Calculated properties

1. PtNi2Al3 (1 0 0) surface (Cmmm), 6.2-Å-thick slab: rev-vdW-DF2 work function 5.03 eV
2. Ti2RuCu (1 1 0) surface (P4/mmm), 4.3-Å-thick slab: r²SCAN density of states within about 0.2 eV of the Fermi level 0.903 states/eV per atom